Computed values

When monoclinic (P21/c) ZrO2 with V on 3.12% of the cation sites and N on 1.56% of the anion sites (stress-free, one quasi-random Zr31VO63N cell) is calculated with r²SCAN+rVV10 (remark: not checked against measurements), the mean optical permittivity is 4.99.

We ran r²SCAN on Si at the Σ11 (113)[1-10] symmetric tilt grain boundary in bcc W (substituting on the most compressed W site, one solute atom per 1.00 nm²) (remark: this method missed its lab check) and found that its segregation energy from a substitutional site in bulk W (negative if bound) is -1.91 eV.

When a Pt$_{\mathrm{i}}$ center in beta-Si$_{3}$N$_{4}$ (defect charge q = 0, orientation-averaged) is calculated with r²SCAN + T-matrix and Boltzmann transport (remark: this method missed its lab check; may not be converged in the phonon mesh; the change in the bonds probably reaches beyond the atoms calculated; this method makes the pure crystal's conductivity far too high), the lattice thermal conductivity at 300 K (1e17 defects/cm³) is 203 W/(m K), the lattice thermal conductivity at 300 K (1e18 defects/cm³) is 197 W/(m K), the lattice thermal conductivity at 300 K (1e19 defects/cm³) is 175 W/(m K), the lattice thermal conductivity at 300 K (1e20 defects/cm³) is 103 W/(m K) and the lattice thermal conductivity at 300 K (1e21 defects/cm³) is 28.0 W/(m K).

We ran r²SCAN+rVV10//rev-vdW-DF2 on the reaction NiCl2* → NiCl* + Cl* on Al/Ni-terminated NiAl(110) precovered with 3.2 CH3CH(CH2)CH3 per nm² (0.94 nm² cell) (remark: the same calculation in rev-vdW-DF2 missed its lab check on clean surfaces' barriers) and found that its reverse activation barrier from the separately adsorbed products is 0.60 eV and its energy of the transition state less that on the clean surface, both relative to the gas is 0.06 eV.

When Ti substituting for Ni at the (111) twin boundary in MnP-type NiSi (0.88 solute atoms per nm²) is calculated with PBEsol + Landauer transport (remark: the same calculation in r2SCAN missed its lab check on pure metals' clean boundaries; may not be converged), the specific resistance added to the clean boundary's is 0.19 fΩ m², the specific resistance is 1.66 fΩ m², the mean electron reflection probability is 50.7 % and the Landauer conductance per area is 0.3062 ×10¹⁵ S/m².

We ran rev-vdW-DF2 on CH2CHCH2 adsorbed on Al/Co-terminated CoAl(110) precovered with 6.6 AlCl per nm² (0.91 nm² cell) (remark: an adsorbed state may be short-lived) and found that its shortest bond from adsorbate C to surface Co is 2.08 Å, its longest C-H bond length within the adsorbate is 1.11 Å and its longest C-C bond length within the adsorbate is 1.48 Å.

We ran rev-vdW-DF2 on Al(C2H5)3 adsorbed on Al-terminated Al3Ta(110) precovered with 5.7 Br per nm² (1.4 nm² cell) (remark: an adsorbed state may be short-lived) and found that its net Bader charge on the adsorbate is 0.05 e, its work function change on adsorption is -0.45 eV and its highest harmonic wavenumber of the adsorbate is 3015 cm-1.

We ran r²SCAN+rVV10 on a 3-atom Rh nanocluster on the clean surface of hexagonal La$_{2}$O$_{3}$, (0001) orientation (unreacted with the surface) (remark: this method missed its lab check) and found that its energy of the heaped or upright form less the flat-lying form is 1.04 eV.

We ran DD-r²SCAN + one-dimensional multiphonon theory with HSE06 coupling on the (H$_{\mathrm{i}}$–Al$_{\mathrm{Si}}$) defect complex in quartz (SiO$_{2}$) (P3$_{2}$21) (spin state with total moment 1 μB for defect charge +1 and 0 μB for defect charge 0) (remark: from an extrapolated curve; such values missed their lab check badly, and real capture can be far faster) and found that its direct multiphonon capture cross-section at 300 K (hole capture at charge 0) is 6.5e-15 cm².

When the (Ta$_{\mathrm{Hf}}$–S$_{\mathrm{O}}$) defect complex in m-HfO$_{2}$ (charge 0, spin 1/2, on the O site with 3 Hf at a mean 2.08 Å, about C1 symmetry, nucleus: O with 1 Ta at 2.11 Å and 3 Hf at 2.14 to 2.25 Å, 2.11 Å from the atom with the most spin) is calculated with DD-PBE0 on HSE06 geometries (remark: the sign means little, as η is near 1), the quadrupole coupling eQVzz/h of ¹⁷O is -0.85 MHz.

We ran ωB97M-V/SMD//B3LYP-D4 on the intermediate in the aqueous cleavage of the Si-Ge bond of SiH2(OH)-GeH3 (a cluster model of SiGe) by water (helped by H3PO4) (3 further explicit waters, etchant at 1 mol/L, direct path with no adduct; at this point: with the bond broken and a new group on the center) and found that its intrinsic atomic orbital charge on the central Si is 1.38 e and its intrinsic atomic orbital charge on the leaving Ge is -0.32 e.

We ran r²SCAN-D4/SMD//B3LYP-D4 on Si–O bond cleavage in Si(OH)$_{3}$-OAl(OH)$_{2}$(H$_{2}$O) (aluminum silicate cluster model) by H$_{3}$PO$_{4}$ in aqueous solution (extra explicit waters: 3, etchant: 1 M, mechanism: associative) (remark: this method missed its lab check; the metal has fewer neighbors than in many solids, so may react far more easily than its film; the metal may hold too few waters; forms with a further bridge, which can be much lower, were left out) and found that its Gibbs energy barrier at 25 °C (largest rise from the reactants or any minimum reached first) is 66.2 kJ/mol and its log10 of the Eyring rate per bond in s⁻¹ (25 °C, 1 mol/L of etchant) is 1.2.

When an In atom (bonded to 6 O; 2.46 Å from the defect) (the lower in coupling of 2 such) at interstitial H (charge +1; as a hydroxyl; nearest metals In at 2.5 Å, In at 2.5 Å, In at 2.7 Å, Ga at 2.7 Å and Ga at 2.7 Å) in non-crystalline In-Ga oxide of metal composition In:Ga = 1:2 is calculated with r²SCAN (remark: such values missed their lab check, which had only other elements; a learned potential made the glass; the sign means little, as η is near 1), the quadrupole coupling C_Q of ¹¹⁵In is -196 MHz and the field-gradient asymmetry η is 0.93.

We ran LAK on r²SCAN geometries on an O atom (bonded to 3 In; 1.79 Å from the defect) at interstitial H (charge +1; as a hydroxyl; nearest metals Zn at 2.5 Å, In at 2.8 Å, In at 2.9 Å, In at 2.9 Å and In at 3.0 Å) in amorphous In-Ga-Zn oxide (In:Ga:Zn = 10:1:1) (remark: such values missed their lab check; a learned potential made the glass) and found that its quadrupole coupling C_Q of ¹⁷O is -3.99 MHz.

We ran LAK on r²SCAN geometries on an O atom (neighbours Ga at 1.85 Å (which has 3 O), Ga at 1.87 Å (4 O), Zn at 1.94 Å (4 O); 2.4 Å from the defect) at an O vacancy with one H 3.2 Å away (charge 0; as H on metal; the missing O was bonded to 2 Ga and 1 Zn; the metals nearest to the vacant site are Ga at 1.6 Å, Zn at 1.7 Å, Zn at 2.6 Å, Ga at 3.1 Å and Ga at 3.2 Å) in non-crystalline Ga-Zn oxide of metal composition Ga:Zn = 1:1 (remark: not checked against measurements; a learned potential made the glass; this form is never the stable one in HSE06) and found that its isotropic ¹⁷O hyperfine coupling is -20.8 MHz, its principal ¹⁷O hyperfine value (smallest in size) is -12.8 MHz, its principal ¹⁷O hyperfine value (middle in size) is -13.2 MHz and its principal ¹⁷O hyperfine value (largest in size) is -36.3 MHz.

When the ligand transfer F* + SiCl(CH3)3 → Cl* + SiF(CH3)3, which hands Cl to a top Al atom (originally bonded to 2 O and 2 F) on F-terminated α-Al$_{2}$O$_{3}$(0001) (10.2 F/nm²) (1.37 nm² supercell) is calculated with transition-state theory on r²SCAN+rVV10 (remark: this method missed its lab check on barriers; the products lie above the transition state; the starting site has a lower form), the log10 of the rate of crossing the barrier in s⁻¹ (from the gas at 1 Torr, per free site, 150 °C) is 3.8, the log10 of the rate of crossing the barrier in s⁻¹ (from the gas at 1 Torr, per free site, 250 °C) is 3.2, the log10 of the rate of crossing the barrier in s⁻¹ (from the gas at 1 Torr, per free site, 350 °C) is 2.8, the log10 of the rate constant of crossing the barrier in s⁻¹ (from the adsorbed state, 150 °C) is 6.4, the log10 of the rate constant of crossing the barrier in s⁻¹ (from the adsorbed state, 250 °C) is 7.5 and the log10 of the rate constant of crossing the barrier in s⁻¹ (from the adsorbed state, 350 °C) is 8.3.

When a Zn atom (bonded to 4 O at 1.93 to 1.98 Å) (the higher in coupling of 2 such) in amorphous mixed oxide of indium, gallium and zinc in the atomic proportions 1:2:1 (melt-quench model no. 7, without defects) is calculated with r²SCAN (remark: such values missed their lab check; a learned potential made the glass), the quadrupole coupling C_Q of ⁶⁷Zn is 10.3 MHz and the field-gradient asymmetry η is 0.58.

We ran ωB97M-V/SMD//B3LYP-D4 on INT2 for cleavage of the Si-Si bond of the silicon model cluster SiH$_{2}$(SiH$_{3}$)-SiH$_{3}$ by OH⁻ in aqueous solution (no further explicit waters, etchant at 1 mol/L, associative path; at this point: with the bond broken and a new group on the center) and found that its Si-Si Wiberg bond order (bond to the leaving group) is 0.03, its intrinsic atomic orbital charge on the central Si is 0.86 e, its intrinsic atomic orbital charge on the leaving Si is -0.27 e and its Si-O Wiberg bond order (new bond) is 0.78.

When the (V$_{\mathrm{O}}$–V$_{\mathrm{O}}$) defect complex in zircon (ZrSiO$_{4}$) (charge -1, spin 1/2, about C2 symmetry, nucleus: O with 1 Si at 1.62 Å and 2 Zr at 2.13 to 2.26 Å, 3.96 Å from the atom with the most spin, mean of 2 alike) is calculated with DD-PBE0 on HSE06 geometries (remark: this charge is never the stable one), the isotropic ¹⁷O hyperfine coupling a is -6.25 MHz, the axial ¹⁷O hyperfine coupling b (A∥ = a + 2b) is -1.04 MHz and the net spin on the atom (in its Voronoi cell) is 0.016 electrons.

We ran HSE on the (V$_{\mathrm{Ga}}$–Mn$_{\mathrm{Ga}}$) defect complex in alpha-GaN (charge 0, spin 5/2, about Cs symmetry, nucleus: N with 3 Ga at 1.92 to 1.93 Å, 3.86 Å from the atom with the most spin, mean of 2 alike) (remark: may be spin-contaminated) and found that its isotropic ¹⁴N hyperfine coupling a is 7.31 MHz, its axial ¹⁴N hyperfine coupling b (A∥ = a + 2b) is 7.60 MHz, its quadrupole coupling eQVzz/h of ¹⁴N is 4.18 MHz, its field-gradient asymmetry η is 0.05, its net spin on the atom (in its Voronoi cell) is 0.841 electrons and its net s spin on the atom (in its PAW sphere) is 0.023 electrons.

We ran DD-PBE0 on HSE06 geometries on the (V$_{\mathrm{Ga}}$–O$_{\mathrm{P}}$) defect complex in zinc blende GaP (charge 0, spin 1, about C3v symmetry, nucleus: P with 4 Ga at 2.36 to 2.39 Å, 3.93 Å from the atom with the most spin, mean of 6 alike) (remark: the isotropic part lacks core polarization) and found that its isotropic ³¹P hyperfine coupling a is 12.1 MHz and its axial ³¹P hyperfine coupling b (A∥ = a + 2b) is 8.22 MHz.

When cleavage fracture on a (0001) plane decorated with Co_Ru substitutional defects in Ru (P6$_{3}$/mmc) (Co in the uncleaved crystal, Co areal density 15.79 nm⁻², i.e. 1 per 2D primitive cell, uncharged cell, interlayer spacing 2.13 Å at the cut) is calculated with r²SCAN, the Bader charge of Co is 0.17 e, the shortest Co-Ru distance is 2.57 Å, the magnetic moment of Co is 1.82 μB and the expansion normal to the sheet is -0.27 Å.

When W(NtBu)2(NMe2)2 adsorbed on bare Pd(111) (coverage 0.61 per nm², intact) is calculated with r²SCAN+rVV10 (remark: this method missed its lab check), the adsorption energy (negative if bound) is -3.40 eV.

When Ga at the Σ3 symmetric tilt boundary with (112) boundary plane and [1$\bar{1}$0] tilt axis in fcc Al (one solute per 0.78 nm² of GB, occupying the most loosely packed Al site) is calculated with r²SCAN (remark: this method missed its lab check), the segregation energy from a substitutional site in bulk Al (negative if bound) is -0.16 eV.